{"compound": "ZnSiAsP", "space_group": "Cc, no. 9", "system": "temperature: 300, mass of: Si, mass: 65.4", "method": "Boltzmann equation in r2SCAN+rVV10, with Si's mass set to 65.4", "share of κ_lat due to interband phonon tunnelling at 300 K (r2SCAN, Boltzmann equation, mass substitution on one element) [%]": 0.33, "Γ_4ph/Γ_total of heat-carrying phonons at 300 K (r2SCAN, BTE, mass of one element changed) [%]": 6.8, "phonon mean free path at 50% cumulative lattice thermal conductivity at 300 K (BTE, r2SCAN, one element's mass changed) [nm]": 299.1, "κL along a at 300 K (BTE, r2SCAN, one element's mass modified) [W m⁻¹ K⁻¹]": 24.20, "r2SCAN lattice thermal conductivity κ_lat in the b direction at 300 K from the Boltzmann transport equation with one element's mass altered [W m⁻¹ K⁻¹]": 23.71, "r²SCAN Boltzmann transport lattice thermal conductivity κ_lat along c at 300 K with an artificial mass for one element [W m⁻¹ K⁻¹]": 24.72}
{"compound": "InSbTe3", "space_group": "R3m, no. 160", "method": "r2SCAN+rVV10", "energy separation to the next conduction band at the CBM [eV]": 1.93, "minimum splitting between the top two valence bands near the VBM [eV]": 0.62, "effective hole mass mh* along the direction of smallest mass [mₑ]": 0.37, "largest principal effective mass of holes [mₑ]": 0.43, "abs(Ev↑ − Ev↓) [eV]": 0.00, "energy separation between the highest and second-highest valence bands at the VBM k-point [eV]": 0.75}
{"compound": "Y2IrGa3 intermetallic", "space_group": "Cm, no. 8", "method": "r2SCAN", "rms group velocity of electrons at the Fermi energy [10⁵ m/s]": 4.40, "ωp (E ∥ a) [eV]": 3.35, "b-axis plasma frequency [eV]": 4.74, "c-axis plasma energy ħω_p [eV]": 3.25}
{"compound": "Ca3CdO4", "space_group": "Cmmm", "method": "r2SCAN+rVV10 with independent particles and HSE06's gap", "constringence": 34.5}